DFT results

Mn3Ag2Cu5 in P4/mmm (-0.8% biaxial strain in the (001) plane) was studied in PBEsol, where its calculated band gap equals 0.0 eV.

Within PBE, SbTe4 in P4/mcc is found to have a calculated band gap of 0.0 eV.

Within PBEsol, TiGeSi in Fdd2 (+0.8% biaxial strain in the (001) plane) is found to have a calculated band gap of 0.0 eV.

LiNb2O5 in Pnma was studied in HSEsol (remark: doubtful: a missing or small moment may come from starting with too little spin, or none), where its calculated band gap equals 0.0 eV.

KNbO3 in P4mm was studied in RPBE, where its calculated band gap equals 1.6 eV.

Within revPBE, SnSi2O6 in C222 is found to have a calculated band gap of 3.5 eV.

MnPdPtNi in Pmmm (at 16 GPa) was studied in LDA, where its calculated band gap equals 0.0 eV.

Mg5HgSTe2Se3 in Cm (+2.4% biaxial strain in the (100) plane) was studied in HSE06@PBE, where its calculated band gap equals 2.1 eV.

ordered In0.2Ga0.8As in R3m (+0.8% uniaxial strain along [1-100]) was studied in PBE, where its calculated band gap equals 0.0 eV. Experimentally, In0.2Ga0.8As (alloy, F-43m) has a band gap of 1.13 eV (film, 300 K, direct; epitaxial single crystal on (100) GaAs, n = 1e17-1e18 cm-3, electroreflectance).

Na4FeO3 in Cc was studied in HSE06, where its calculated band gap equals 1.9 eV.

HfTiMo2Si4 in Pmm2 was studied in rev-vdW-DF2, where its calculated band gap equals 0.0 eV.

α-SnSe in Pnma (+1.5% shear strain between [001] and [100]) was studied in HSE06, where its calculated band gap equals 1.0 eV. Experiment gives unstrained SnSe (Pnma) a band gap of 0.9 eV (indirect).

Within r2SCAN+rVV10, InGaTe2 in P63mc is found to have a calculated band gap of 0.5 eV.

CsNaSe in P4/nmm was studied in GW (G0W0@PBE), where its calculated band gap equals 3.2 eV.

Within HSE06@PBE, a sheet of WSe2 (on the lattice of WS2) is found to have a calculated band gap of 1.9 eV.

Mg3ZnS3Se in Pmm2 (-3% biaxial strain in the (001) plane, other dimensions held) was studied in HSE06@PBE, where its calculated band gap equals 3.8 eV.

Cu3TeS3Cl in R3m (-1.6% biaxial strain in the (10-10) plane) was studied in r2SCAN0, where its calculated band gap equals 2.6 eV.

Within rSCAN, CdBeSeTe in Pmm2 is found to have a calculated band gap of 1.6 eV.

Within HSE06@PBE, RbBr in Pm-3m (+6.75% shear strain between [001] and [110]) is found to have a calculated band gap of 5.7 eV. Experimentally, unstrained RbBr (Fm-3m) has a band gap of 7.7 eV (single crystal).

Within SCAN, SnPbSi6 in R3m (on the lattice of SnGeSi6) (remark: doubtful: so small a gap may close between the k-points) is found to have a calculated band gap of 0.1 eV.

Within B3LYP, zincite (ZnO) is found to have a calculated band gap of 2.9 eV. In the lab, it shows a band gap of 3.2 eV (300 K).

Within GFN1-xTB (tight binding), Ge3C in P63mc is found to have a calculated band gap of 0.0 eV.

Within HSE06, zinc-blende AlN (+0.8% biaxial strain in the (001) plane) is found to have a calculated band gap of 4.4 eV. In the lab, unstrained AlN (zinc blende, F-43m) shows a band gap of 5.34 eV (indirect).

SnGeTe2 in R-3m was studied in PBEsol (remark: doubtful: the gap is so narrow that the bands may be crossed or inverted), where its calculated band gap equals 0.1 eV.